Simulation summary

Cs7Cu2Cl11 (P-1)
functional: r²SCAN+rVV10
average volume per atom: 31 A^3/atom

Li2Si2O5 (Ccc2)
functional: DFT (PBEsol)
theoretical smallest direct gap: 5.31 eV

RbAu (Pm-3n)
functional: DFT (PBE)
formation energy per atom: -0.2 eV per atom

Mn3Sb (I4/mmm)
functional: DFT (PBE)
largest site-resolved magnetic moment: 3.05 μB
μ_0M_s: 0.22 T
abs((N_↑ − N_↓)/(N_↑ + N_↓)) at EF: 19 %
lowest energy among non-FM spin configurations, referenced to FM: -127 meV per magnetic atom

SbSe3SnTl (P63)
functional: hybrid DFT (HSE06)
theoretical Eg: 0.8 eV

Cu2S3Si (Cmc21)
functional: r²SCAN+rVV10
D_calc: 4.03 g/cm³
energy relative to competing phases: 6 meV atom⁻¹
cohesive energy Ec: 4.27 eV per atom
measured: density 3.81 g/cm³ (high-temperature form)

perovskite-type NbO3Rb (Amm2)
functional: DFT (r2SCAN)
K0: 94 GPa

Bi2Cl2F2O (P-1), gap: HSE06, wavelength: 589, thickness: 500
functional: r²SCAN+rVV10
theoretical Kane energy parameter of the lowest vertical band-to-band transition: 0.02 eV

Ga3NiSc3Si2 (P-62m)
functional: DFT (r2SCAN)
formation energy per atom: -0.7 eV per atom

FeO3Rh (R3c)
functional: r²SCAN+U
D_calc: 6.61 g/cm³
energy relative to competing phases: 3 meV atom⁻¹

Hg3K2Se4 (Pbcn)
functional: r²SCAN+rVV10
magnetization M: 0.0 Bohr magnetons per atom

CoLa2O6Tc (P21/c)
functional: r²SCAN+U
D_calc: 6.95 g/cm³
energy relative to competing phases: -51 meV atom⁻¹